First-principles data

compound, symmetry, case, theory, remark, result
corundum (aluminum(III) oxide), -, "pair made of zirconium substituting for aluminum and lanthanum substituting for aluminum, charge 0, spin 1/2, about C3 symmetry, nucleus: O with 3 Al at 1.81 to 1.94 Å and 1 La at 2.15 Å, 4.06 Å from the atom with the most spin, mean of 3 alike", DD-PBE0 on HSE06 geometries, -, isotropic part of the ¹⁷O hyperfine tensor -2.15 MHz; electron–nuclear dipolar coupling constant T for ¹⁷O (A∥ = A_iso + 2T) -0.57 MHz; e²qQ/h for ¹⁷O 3.86 MHz; atomic spin population (Voronoi partitioning) 0.003 electrons
"amorphous multicomponent oxide with In, Ga and Zn cations in a mole ratio of 5:1:6", -, "O atom (bonded to 2 In and 1 Ga; 3.44 Å from the defect) at interstitial H (charge -1; as a hydroxyl; nearest metals Zn at 2.5 Å, Zn at 2.6 Å, Ga at 2.7 Å, In at 2.7 Å and In at 2.8 Å)", LAK on r2SCAN geometries, "such values missed their lab check; a learned potential made the glass; it may ionize in a larger cell; metals trap two of the electrons, and in HSE06 such forms are almost never as stable as charge +1; includes a lasting rearrangement of the glass", ¹⁷O NMR quadrupolar coupling parameter C_Q 4.27 MHz
"V at the [1-100](11-21) STGB in hcp Ru (tilt axis [1-100], boundary plane (11-21))", -, A = 0.84 nm² per solute, DFT (PBEsol), the same calculation in r2SCAN missed its lab check, "lowest segregation energy, referenced to a substitutional site in bulk Ru (negative values favour segregation) -0.31 eV"
a-Si2N2O, -, "reaction Si-O + H2S → Si-SH + H-O of one molecule with one Si-O bond, representative scissile bond of 1.64 Å, attacked Si center bearing 1 O and 3 N, departing O 2-fold coordinated by Si with a bond angle of 133°", PBE0-D3(BJ) on r2SCAN+rVV10 geometries, "barely checked against measurements; a learned potential made the glass; other bonds change too; probably about 0.2 eV too low, to judge by coupled cluster on molecules; includes the molecule's move from another atom, where it may react more easily; the attacked bond doesn't fully break", E_act with respect to the molecule's most favorable state next to the bond 2.14 eV
reaction IrCl(CO)3(g) + Zn(C2H5)2(g) → Ir(s) + Zn(C2H5)Cl(g) + 1/2 C2H4(g) + 1/2 C2H6(g) + 3 CO(g), -, -, optB88-vdW//rev-vdW-DF2, "this method missed its lab check, putting depositions too far uphill", "E_elec(products) − E_elec(reactants) 0.98 eV; ΔG_rxn (200 °C, each gas at 1 bar) -1.14 eV; ΔG_rxn (300 °C, each gas at 1 bar) -1.55 eV; ΔG_rxn (400 °C, each gas at 1 bar) -1.94 eV"
C, Fd-3m, "As on C's site next to Mg on C's site, charge +1, atom: C with 3 C at 1.48 to 1.65 Å, 1 Mg at 1.84 Å and 1 As at 2.32 Å, 1.8 Å from the defect", PBEsol ΔSCF on r2SCAN geometries, such values missed their lab check; one k-point can split like atoms by about 0.3 eV, change in carbon 1s binding energy from its perfect-crystal value -0.78 eV
bare Mo(110), -, "band of the Mo-C stretch of C bonded to three Mo and O (one mode per cell) at the reacting site after the step W(CO)6 → W(CO)5* + CO*, 1.1 nm² cell", rev-vdW-DF2, the product may have lower forms, d_avg of the bonds involved in the stretching mode 2.165 Å
Si dangling bond back-bonded to three Si atoms near the HfO2/Si(001) interface, -, "0.7 Å into the Si from interface 2, the lower (001) face of Si against HfO2, total charge 0, reaction: Si• + H2O → Si-OH + H", r2SCAN meta-GGA, "one path at one site in one model; the bonds that change differ from those named; the released atom ends up bonded, not free; only one step of a longer route, starting from an intermediate; not checked against measurements", apparent activation energy relative to the separated neutral dangling bond and gas-phase H2O -0.63 eV; final-state energy relative to the isolated neutral dangling bond and gas-phase H2O -2.32 eV